Calculated properties

We ran r2SCAN on a (010)-oriented surface of Ga3NAsSb (Cm, #8) (7.6 Å slab) and found that its electron affinity is 3.80 eV.